Formula & Case & Theory & Remark & Total electron-impact ionization cross section at 8 eV [Å²] & Total electron-impact ionization cross section at 10 eV [Å²] \\
\hline
gaseous Fe(allyl)2 & name: bis(allyl)iron & binary-encounter-Bethe (BEB) theory on Hartree-Fock orbitals with an ωB97M-V threshold & not checked against measurements & 0.0451 & 0.635 \\